Relaxed structures from a DFT study of Si on As's site at the Al core of the 90° Shockley partial in AlAs (F-43m)

They can include metastable forms and reference structures, such as a clean host or a free molecule. Learned potentials proposed many of the starting structures, and made any amorphous part.

The defect in the dipole's cell (Al288As287Si, charge +1), relaxed in r2SCAN:
576
Lattice="19.6482 -19.728 0.0167 22.0094 19.728 -0.0284 0 0 16.0645" pbc="T T T"
As 10.993 -10.276 0.021
As 17.978 -10.268 0.006
Al 20.3 -9.448 0.006
As 20.34 -6.986 0.009
As 27.229 -7.001 0.005
Al 22.659 -6.16 0.006
Al 29.538 -6.214 0.026
Al 8.622 -6.142 0.005
Al 15.716 -6.15 0.002
As 8.518 -3.681 0.019
As 15.856 -3.689 0.001
As 22.792 -3.696 0.005
As 29.603 -3.748 0.02
Al 18.214 -2.87 0.006
Al 25.114 -2.864 -0.005
As 3.494 -0.416 0.017
As 18.566 -0.424 -0.005
Al 7.941 0.474 0.04
As 35.478 2.832 0.005
As 21.198 2.875 0
As 14.422 3.026 0.01
Al 23.528 3.715 -0.004
Al 9.893 3.815 -0.001
Al 16.709 3.768 0.015
As 30.654 6.114 0.037
As 16.763 6.207 0.017
As 23.639 6.173 0.001
Al 12.174 7.006 0
Al 19.062 7.008 0.007
Al 25.969 6.99 0.004
Al 32.992 6.968 0.003
As 12.16 9.438 -0.001
As 19.073 9.459 0.01
As 26.003 9.453 -0.002
Al 14.465 10.226 0.036
Al 21.374 10.286 -0.003
Al 28.332 10.279 0.005
As 21.329 12.746 -0.01
As 28.304 12.745 -0.014
Al 16.724 13.485 -0.001
Al 23.638 13.568 -0.017
Al 30.637 3.634 0.099
As 14.432 12.67 0.078
Al 31.92 -3.019 0.231
Al 13.992 0.628 0.273
As 32.475 -0.611 0.742
Al 11.682 0.616 1.447
As 34.777 -0.617 1.744
As 12.273 -3.596 1.881
As 28.848 -0.474 1.945
Al 24.369 0.429 1.938
Al 39.331 0.434 1.949
As 22.008 19.307 1.949
As 16.984 -16.842 2.003
Al 19.296 -16.013 2.004
As 19.177 -13.556 2.008
As 26.067 -13.512 1.991
Al 14.48 -12.76 2.016
Al 21.486 -12.733 2.008
As 14.478 -10.278 2.013
As 21.452 -10.275 2.009
As 28.338 -10.263 2.005
Al 30.654 -9.514 2.019
Al 9.833 -9.408 2.031
Al 16.813 -9.446 2.017
Al 23.758 -9.447 2.01
As 30.643 -7.083 2.021
As 16.857 -6.976 2.023
As 23.789 -6.991 2.011
As 9.845 -6.916 2.019
Al 19.194 -6.159 2.018
Al 26.097 -6.183 2.01
Al 12.197 -6.083 1.961
As 5.035 -3.672 2.018
As 19.332 -3.695 2.026
As 26.195 -3.721 2.004
Al 35.149 -3.048 2.016
Al 21.671 -2.86 2.01
Al 28.501 -2.932 2.019
Al 7.367 -2.811 2.047
Al 14.71 -2.827 1.995
As 22.015 -0.409 1.991
Al 4.649 0.426 2.031
Al 17.55 0.412 2.042
As 4.23 2.871 1.988
As 10.989 2.941 1.96
As 17.779 2.871 2.02
As 24.696 2.877 1.995
Al 34.201 3.585 2.017
Al 20.081 3.708 2.016
Al 27.063 3.682 2.003
Al 6.48 3.775 1.977
Al 13.255 3.814 1.996
As 34.153 6.079 2
As 13.306 6.244 2.02
As 20.185 6.166 2.015
As 27.144 6.15 2.008
Al 8.712 7.031 1.976
Al 15.617 6.997 2.025
Al 22.494 7.002 2.011
Al 29.489 6.962 2.048
As 15.618 9.438 2.038
As 29.517 9.446 2.017
As 22.527 9.463 2.008
Al 17.915 10.257 2.018
Al 24.845 10.29 2.005
As 17.871 12.71 2.017
As 24.815 12.755 1.996
Al 20.162 13.549 2
Al 27.139 13.587 1.996
As 20.039 16.009 1.982
Al 22.326 16.848 1.974
Al 32.935 -6.304 2.127
As 15.272 -0.425 2.079
As 7.03 -0.348 2.139
As 31.768 2.782 2.153
As 32.889 -3.869 2.268
Al 31.078 0.413 2.478
As 11.82 -0.404 3.72
Al 11.198 -2.781 3.94
As 38.118 -0.424 3.898
Al 27.698 0.417 3.901
Al 35.739 0.418 3.878
As 20.443 -16.851 4.012
Al 22.739 -16.019 4.015
As 15.68 -13.564 4.018
As 22.629 -13.564 4.016
Al 18.006 -12.737 4.016
Al 24.922 -12.731 4.014
As 10.995 -10.282 4.031
As 17.982 -10.275 4.019
As 24.884 -10.283 4.018
Al 20.302 -9.452 4.019
Al 27.185 -9.484 4.015
Al 13.319 -9.407 4.016
As 20.343 -6.992 4.021
As 27.184 -7.048 4.02
As 13.342 -6.917 4.003
Al 29.499 -6.335 4.028
Al 22.659 -6.163 4.019
Al 15.699 -6.126 4.031
Al 8.689 -6.02 4.028
As 29.49 -3.917 4.011
As 36.282 -3.773 4.045
As 15.804 -3.656 4.047
As 22.787 -3.703 4.017
As 8.716 -3.497 4.026
Al 3.791 -2.882 4.012
Al 18.188 -2.854 4.032
Al 25.104 -2.879 4.01
As 3.437 -0.426 3.979
As 25.395 -0.422 3.982
Al 1.119 0.423 3.974
Al 20.918 0.422 4.035
As 28.214 2.839 4.034
As 14.338 2.865 3.98
As 21.215 2.874 4.019
As 35.457 2.858 4.003
As 7.572 3.016 3.99
Al 16.636 3.692 4.018
Al 23.543 3.711 4.008
Al 37.799 3.703 3.978
Al 9.866 3.803 3.972
As 16.729 6.149 4.029
As 9.862 6.243 3.97
As 23.653 6.175 4.013
Al 12.161 7.027 4.02
Al 19.034 6.975 4.021
Al 25.983 7.001 4.014
Al 32.994 6.957 4.015
As 19.058 9.43 4.021
As 12.152 9.46 4.024
As 26.026 9.473 4.01
Al 21.36 10.269 4.015
Al 28.358 10.316 4.018
As 21.317 12.728 4.007
As 28.363 12.804 4.002
Al 16.723 13.499 4.033
Al 23.624 13.554 4.001
As 23.495 16.014 3.984
Al 18.878 16.85 3.979
As 18.574 -0.411 4.092
Al 14.11 0.394 4.063
Al 30.624 3.628 4.149
As 30.65 6.108 4.08
Al 14.468 10.212 4.053
As 14.449 12.646 4.094
Al 8.053 0.615 4.237
Al 31.701 -3.043 4.271
As 31.186 -0.624 4.804
Al 10.363 0.607 5.387
As 28.874 -0.619 5.781
As 34.809 -0.481 5.92
Al 39.29 0.421 5.92
As 10.99 2.938 5.941
As 21.987 19.31 5.942
As 16.958 -16.852 6.017
Al 19.277 -16.022 6.019
As 19.165 -13.563 6.027
As 26.063 -13.517 6.033
Al 14.515 -12.72 6.029
Al 21.477 -12.74 6.025
As 21.443 -10.282 6.029
As 28.338 -10.265 6.022
As 14.493 -10.249 6.023
Al 23.749 -9.458 6.027
Al 30.649 -9.495 6.048
Al 9.833 -9.412 6.037
Al 16.826 -9.438 6.027
As 16.869 -6.975 6.028
As 23.774 -7.004 6.031
As 9.844 -6.92 6.03
Al 19.203 -6.159 6.03
Al 26.083 -6.214 6.032
Al 12.188 -6.069 6.028
As 26.157 -3.763 6.028
As 5.002 -3.708 6.01
As 19.339 -3.7 6.03
As 12.246 -3.577 6.036
Al 28.465 -3.039 6.009
Al 21.677 -2.865 6.028
Al 35.125 -2.945 6.036
Al 7.32 -2.829 6.007
As 6.732 -0.422 6.032
As 22.026 -0.417 6.041
Al 4.463 0.415 6.021
Al 24.348 0.44 6.012
As 4.215 2.877 6.011
As 17.752 2.864 6.029
As 24.68 2.886 6.025
Al 13.277 3.733 5.989
Al 20.068 3.695 6.023
Al 27.034 3.705 6.02
Al 34.279 3.696 6.047
Al 6.48 3.767 6.01
As 13.296 6.182 6.009
As 20.176 6.156 6.027
As 27.135 6.166 6.028
As 34.201 6.157 6.021
Al 8.712 7.023 5.982
Al 15.6 6.975 6.036
Al 22.489 6.988 6.021
As 22.52 9.45 6.021
As 29.513 9.46 6.033
Al 17.911 10.237 6.03
Al 24.839 10.273 6.018
As 17.875 12.687 6.028
As 24.801 12.735 6.007
Al 20.158 13.549 6.012
Al 27.123 13.561 6.007
As 20.03 16.012 5.99
Al 22.317 16.85 5.986
As 30.641 -7.059 6.057
Al 32.944 -6.297 6.113
Al 14.659 -2.803 6.074
Al 17.38 0.418 6.089
Al 29.478 6.983 6.064
As 15.611 9.42 6.057
As 32.908 -3.858 6.198
As 14.994 -0.355 6.208
As 31.947 2.834 6.172
Al 32.596 0.456 6.486
As 10.202 -0.408 7.689
Al 27.939 0.421 7.917
Al 35.963 0.397 7.883
Al 9.882 3.798 7.928
As 20.431 -16.854 8.03
Al 22.726 -16.015 8.025
As 15.681 -13.557 8.04
As 22.632 -13.557 8.034
Al 18.006 -12.731 8.038
Al 24.921 -12.702 8.03
As 10.994 -10.275 8.048
As 17.978 -10.268 8.04
As 24.9 -10.255 8.037
Al 27.21 -9.458 8.035
Al 13.322 -9.421 8.035
Al 20.299 -9.448 8.038
As 20.34 -6.986 8.043
As 27.23 -7.004 8.042
As 13.362 -6.943 8.022
Al 22.659 -6.16 8.04
Al 8.618 -6.14 8.044
Al 15.713 -6.148 8.039
As 36.276 -3.797 8.023
As 8.509 -3.682 8.013
As 15.85 -3.689 8.04
As 22.792 -3.696 8.039
Al 3.796 -2.892 8.026
Al 18.208 -2.872 8.043
Al 25.114 -2.864 8.029
Al 10.827 -2.803 7.952
As 3.388 -0.439 8.034
As 25.556 -0.418 7.958
As 38.267 -0.435 7.966
Al 1.066 0.415 8.013
Al 7.915 0.425 7.966
Al 20.883 0.423 8.031
As 35.477 2.83 8.038
As 7.637 2.89 7.983
As 21.194 2.873 8.037
As 28.245 2.859 8.006
As 14.41 3.007 8.022
Al 23.526 3.712 8.031
Al 37.8 3.71 8.012
Al 16.696 3.757 8.038
As 9.857 6.23 7.982
As 16.756 6.197 8.045
As 23.637 6.17 8.034
Al 12.167 6.996 8.011
Al 19.054 7.001 8.037
Al 25.967 6.986 8.038
Al 32.993 6.968 8.031
As 12.157 9.431 8.025
As 26.001 9.448 8.031
As 19.066 9.451 8.041
Al 21.368 10.278 8.029
Al 28.33 10.275 8.043
As 21.319 12.737 8.022
As 28.3 12.739 8.023
Al 16.722 13.483 8.03
Al 23.627 13.556 8.016
As 23.494 16.015 7.995
Al 18.883 16.828 8.005
Al 29.538 -6.215 8.059
As 29.604 -3.748 8.053
As 18.555 -0.425 8.057
Al 30.638 3.634 8.13
As 30.655 6.114 8.069
Al 14.461 10.222 8.063
As 14.43 12.667 8.109
Al 31.921 -3.019 8.264
Al 13.972 0.61 8.296
As 32.477 -0.611 8.775
Al 11.624 0.654 9.364
As 34.779 -0.618 9.779
As 12.248 -3.539 9.923
As 10.996 2.973 9.919
As 16.979 -16.844 10.039
Al 19.29 -16.013 10.04
As 19.174 -13.557 10.043
As 26.072 -13.534 10.026
Al 14.478 -12.758 10.049
Al 21.482 -12.731 10.04
As 14.475 -10.276 10.046
As 21.451 -10.275 10.043
As 28.341 -10.286 10.04
Al 30.654 -9.522 10.046
Al 16.81 -9.446 10.05
Al 23.757 -9.447 10.044
As 23.789 -6.992 10.045
As 9.84 -6.925 10.049
Al 26.098 -6.185 10.044
Al 12.172 -6.043 9.995
As 5.005 -3.696 10.033
As 26.196 -3.723 10.037
Al 35.149 -3.05 10.049
Al 21.669 -2.862 10.043
Al 14.685 -2.835 10.028
As 28.85 -0.475 9.976
As 6.887 -0.436 10.001
As 22.016 -0.412 10.028
Al 4.533 0.424 10.009
Al 24.369 0.428 9.972
Al 39.322 0.431 9.995
As 4.229 2.878 10.015
As 24.695 2.876 10.028
Al 34.2 3.587 10.05
Al 20.069 3.702 10.049
Al 27.062 3.681 10.036
Al 6.494 3.751 9.958
Al 13.264 3.827 9.999
As 27.143 6.148 10.041
As 34.151 6.081 10.032
As 20.176 6.16 10.046
As 13.304 6.252 10.04
Al 8.721 7.004 9.998
Al 22.487 6.995 10.043
As 22.519 9.455 10.039
Al 17.914 10.256 10.05
Al 24.837 10.279 10.039
As 17.868 12.708 10.049
As 24.802 12.741 10.027
Al 20.159 13.546 10.032
Al 27.125 13.569 10.038
As 20.036 16.005 10.015
Al 22.324 16.844 10.007
As 21.994 19.302 10.006
Al 9.834 -9.404 10.056
As 30.642 -7.09 10.052
As 16.855 -6.977 10.058
Al 19.192 -6.161 10.052
As 19.33 -3.698 10.06
Al 7.364 -2.908 10.105
Al 28.502 -2.933 10.052
As 15.206 -0.425 10.14
Al 17.503 0.411 10.095
As 17.76 2.867 10.051
Al 15.616 6.999 10.051
Al 29.488 6.962 10.08
As 15.616 9.439 10.068
As 29.517 9.444 10.051
Al 32.934 -6.308 10.158
As 31.768 2.782 10.186
As 32.89 -3.872 10.3
Al 31.08 0.413 10.51
As 11.577 -0.336 11.771
As 38.116 -0.425 11.944
Al 27.701 0.417 11.932
Al 35.738 0.418 11.915
As 20.448 -16.853 12.045
Al 22.741 -16.013 12.043
As 22.63 -13.562 12.048
Al 18.004 -12.737 12.05
Al 24.924 -12.737 12.042
As 24.887 -10.29 12.049
Al 27.189 -9.494 12.046
Al 13.311 -9.398 12.044
As 13.332 -6.906 12.026
As 29.491 -3.92 12.043
As 22.788 -3.704 12.048
Si 8.707 -3.516 12.043
Al 3.803 -2.897 12.044
Al 25.104 -2.879 12.042
Al 11.081 -2.795 11.986
As 3.457 -0.43 12.033
As 25.4 -0.423 12.013
Al 1.128 0.421 12.022
Al 7.516 0.625 12.031
As 14.313 2.886 12.009
As 35.455 2.859 12.037
As 7.622 3.013 12.018
Al 16.629 3.695 12.049
Al 23.538 3.708 12.04
Al 37.797 3.703 12.013
Al 9.941 3.763 11.953
As 9.865 6.204 12.009
As 23.648 6.17 12.045
Al 12.162 7.021 12.044
Al 25.977 6.995 12.046
Al 32.993 6.961 12.047
As 26.019 9.463 12.042
Al 21.359 10.268 12.047
Al 28.348 10.313 12.05
As 21.316 12.728 12.04
As 28.361 12.787 12.032
Al 23.624 13.553 12.033
As 23.499 16.015 12.017
Al 18.88 16.849 12.014
As 15.679 -13.565 12.051
As 10.991 -10.279 12.062
As 17.98 -10.276 12.052
Al 20.3 -9.454 12.051
As 27.186 -7.056 12.052
As 20.343 -6.994 12.053
Al 29.5 -6.339 12.059
Al 22.658 -6.163 12.051
Al 15.692 -6.125 12.064
Al 8.682 -5.978 12.054
As 36.283 -3.774 12.079
As 15.799 -3.656 12.078
Al 18.182 -2.858 12.064
As 18.561 -0.413 12.124
Al 13.997 0.428 12.083
Al 20.909 0.42 12.066
As 28.215 2.838 12.066
As 21.207 2.872 12.051
As 30.65 6.108 12.112
As 16.723 6.152 12.059
Al 19.031 6.974 12.053
As 19.056 9.43 12.053
As 12.148 9.454 12.055
Al 14.467 10.209 12.083
As 14.447 12.643 12.126
Al 16.722 13.497 12.065
Al 30.624 3.629 12.181
Al 31.701 -3.044 12.303
As 31.186 -0.626 12.836
As 28.875 -0.62 13.813
Al 10.992 0.638 13.88
As 16.963 -16.851 14.049
As 14.491 -10.25 14.048
As 12.255 -3.574 14.046
Al 28.465 -3.04 14.04
Al 7.377 -2.9 13.986
As 34.805 -0.482 13.954
Al 4.539 0.431 14.046
Al 24.352 0.44 14.04
Al 39.303 0.422 13.959
As 4.235 2.884 14.035
As 11.008 3.025 14.028
Al 13.333 3.785 14.043
As 13.303 6.218 14.049
Al 8.723 7.011 14.023
Al 24.84 10.278 14.048
As 24.807 12.742 14.04
Al 20.163 13.553 14.045
Al 27.131 13.57 14.026
As 20.04 16.017 14.025
Al 22.331 16.853 14.023
As 22.009 19.313 13.991
Al 19.283 -16.022 14.052
As 19.167 -13.564 14.059
As 26.074 -13.523 14.058
Al 14.513 -12.72 14.059
Al 21.477 -12.74 14.059
As 21.443 -10.283 14.061
As 28.343 -10.276 14.054
Al 23.749 -9.458 14.055
Al 30.651 -9.498 14.082
Al 9.833 -9.41 14.075
Al 16.824 -9.439 14.059
As 30.641 -7.062 14.089
As 16.868 -6.977 14.056
As 23.774 -7.005 14.061
As 9.838 -6.931 14.059
Al 32.944 -6.298 14.146
Al 19.202 -6.161 14.06
Al 26.083 -6.214 14.061
Al 12.176 -6.071 14.056
As 26.157 -3.763 14.058
As 5.017 -3.693 14.055
As 19.341 -3.703 14.059
Al 21.678 -2.867 14.058
Al 35.125 -2.946 14.068
Al 14.654 -2.806 14.106
As 6.889 -0.421 14.086
As 22.032 -0.419 14.064
Al 17.357 0.425 14.108
As 17.743 2.869 14.061
As 24.68 2.886 14.055
Al 20.064 3.696 14.054
Al 27.034 3.704 14.052
Al 34.277 3.698 14.08
Al 6.497 3.765 14.07
As 20.175 6.158 14.059
As 27.134 6.165 14.06
As 34.199 6.16 14.054
Al 15.615 6.99 14.072
Al 22.489 6.99 14.053
Al 29.476 6.983 14.096
As 15.615 9.431 14.09
As 22.522 9.452 14.053
As 29.512 9.458 14.064
Al 17.917 10.244 14.063
As 17.88 12.693 14.061
As 32.908 -3.859 14.23
As 14.945 -0.341 14.211
As 31.946 2.834 14.204
Al 32.594 0.456 14.519
As 10.211 -0.463 15.872
Al 27.94 0.421 15.949
Al 35.962 0.399 15.913
As 13.368 -6.956 16.041
Al 10.861 -2.879 15.984
As 25.556 -0.418 15.989
As 38.265 -0.435 15.995
Al 1.132 0.419 16.042
Al 20.892 0.425 16.049
As 28.245 2.859 16.038
Al 37.802 3.711 16.043
As 9.864 6.242 16.034
As 23.515 16.03 16.035
Al 18.885 16.829 16.036
As 20.446 -16.854 16.058
Al 22.74 -16.018 16.066
As 15.681 -13.556 16.07
As 22.637 -13.56 16.063
Al 18.007 -12.731 16.07
Al 24.923 -12.699 16.06
As 24.9 -10.252 16.062
Al 27.209 -9.454 16.061
Al 13.324 -9.43 16.064
As 36.278 -3.795 16.055
Al 3.822 -2.878 16.061
As 7.644 2.921 16.051
